First-principles data

1. (0 0 1) orthorhombic WMo₂Si₆ surface (C222), 6.6 Å slab: GGA-PBE (remark: doubtful: it includes the strain energy of another functional's geometry) E_surf 1.97 J/m^2
2. monoclinic Sc₂FeCoRh₂ (C2/m): PET-OMat-S (machine-learned potential) average volume per atom 15.3 Å³ per atom